Simulation summary

| Formula | Space group | System | Theory | Remark | Initial-state ΔE_B(B 1s), defective minus perfect crystal, for a single atom 1.9 Å from the defect centre (lower signed value of 2 site types there) [eV] | Initial-state B 1s core-level binding energy shift relative to the pristine crystal, averaged over 2 atoms at 1.9 Å from the defect center (higher value of 2 inequivalent site types at that distance) [eV] | Initial-state B 1s core-level binding energy shift relative to the pristine crystal, averaged over 2 atoms at 3.0 Å from the defect center (lower value of 2 inequivalent site types at that distance) [eV] | Initial-state B 1s core-level binding energy shift relative to the pristine crystal for an atom 3.0 Å from the defect center (higher value of 2 inequivalent site types at that distance) [eV] | B 1s binding-energy shift from the defect-free crystal in the initial-state approximation (average of 2 atoms 4.2 Å from the defect center) [eV] |
|---|---|---|---|---|---|---|---|---|---|
| cubic BN (boron nitride) | No. 216 | O substituting for N paired with Si substituting for B, net charge 0 e | DFT-r2SCAN | such values missed their lab check, which had only other elements | -1.47 | 0.55 | 0.07 | 0.15 | -0.29 |